We ran rev-vdW-DF2 on the band of the Si-O stretch of OH bonded to Si (the higher in wavenumber of 2 such; one mode per cell) at the reacting site before the step Al-O-H* + Hf(NMe2)4 → Al-O-Hf(NMe2)3* + HNMe2 (earlier: AlMe3 monomer binds at O-H and loses Me as CH4, then H2O replaces the grafted group's Me with OH, releasing CH4 (twice)) on α-cristobalite SiO2(101) with 4.9 single silanols per nm² (1.6 nm² cell) (remark: such values missed their lab check in r2SCAN+rVV10) and found that its harmonic frequency ω is 941 cm-1.